First-principles data

DFT (r2SCAN) run on half-Heusler YPdSb [#216] finished: crystal density = 7.41 g/cc, energy relative to competing phases = -141 meV per atom, atomization energy per atom = 4.83 eV per atom
DFT (r2SCAN) run on sulvanite copper niobium selenide [#215] finished: crystal density = 5.48 g/cc, energy relative to competing phases = -112 meV per atom, atomization energy per atom = 4.14 eV per atom
DFT (r2SCAN) run on Ag2TeI6 [#5] finished: crystal density = 5.13 g/cc, energy relative to competing phases = 20 meV per atom, atomization energy per atom = 1.92 eV per atom
r2SCAN+rVV10 run on RbCuBr4 [P21/c] finished: crystal density = 4.20 g/cc, energy relative to competing phases = 52 meV per atom, atomization energy per atom = 2.67 eV per atom
DFT (r2SCAN) run on NbBe5 [#191] finished: crystal density = 4.01 g/cc, atomization energy per atom = 4.45 eV per atom, density of states at the Fermi level = 0.33 per eV per atom
DFT (r2SCAN) run on beryllium titanate [#70] finished: crystal density = 3.78 g/cc, energy relative to competing phases = 140 meV per atom, atomization energy per atom = 6.45 eV per atom
DFT (r2SCAN) run on LaMnSiN3 [#8] finished: crystal density = 5.53 g/cc, energy relative to competing phases = 118 meV per atom, atomization energy per atom = 5.54 eV per atom
DFT (PBE) run on MgH2P2O5 [#43] finished: crystal density = 1.19 g/cc, energy relative to competing phases = 32 meV per atom, atomization energy per atom = 4.68 eV per atom
DFT (r2SCAN) run on BaCa2N2 [#164] finished: crystal density = 4.08 g/cc, energy relative to competing phases = 73 meV per atom, atomization energy per atom = 3.92 eV per atom
DFT (r2SCAN) run on VRuAs [#62] finished: crystal density = 8.60 g/cc, energy relative to competing phases = 18 meV per atom, atomization energy per atom = 5.06 eV per atom, density of states at the Fermi level = 0.14 per eV per atom
DFT (r2SCAN) run on Sr2PbSbO6 [P21/c] finished: crystal density = 6.85 g/cc, energy relative to competing phases = 42 meV per atom, atomization energy per atom = 4.76 eV per atom, density of states at the Fermi level = 0.19 per eV per atom
DFT (r2SCAN) run on barium metatantalate [#123] finished: crystal density = 7.77 g/cc, energy relative to competing phases = 56 meV per atom, atomization energy per atom = 7.12 eV per atom; vs measured: BaTa2O6 (hexagonal, P6/mmm): density 7.65 g/cm³ (experimental density)
r2SCAN+rVV10 run on Cs2Hg3Te4 [#72] finished: crystal density = 6.72 g/cc, energy relative to competing phases = 24 meV per atom, atomization energy per atom = 2.15 eV per atom
DFT (PBE) run on Li3TlI4 [I-42m] finished: crystal density = 3.88 g/cc, energy relative to competing phases = 44 meV per atom, atomization energy per atom = 2.57 eV per atom
DFT (r2SCAN) run on Mg2FeIr5B2 [P4/mbm] finished: crystal density = 14.07 g/cc, energy relative to competing phases = -52 meV per atom, atomization energy per atom = 6.10 eV per atom, density of states at the Fermi level = 0.27 per eV per atom
r2SCAN+rVV10 run on Nb3C14Te6 [#143] finished: crystal density = 5.11 g/cc, energy relative to competing phases = 35 meV per atom, atomization energy per atom = 6.41 eV per atom, density of states at the Fermi level = 0.18 per eV per atom